First-principles data

Q: What does HSE06 give for Ba2LaAgF8 (space group I4/mmm, no. 139)?
A: The computed band gap E_g is 5.58 eV.

Q: What does HSE06 give for MnSc2S4 (space group Fd-3m, no. 227)?
A: The computed band gap E_g is 2.36 eV.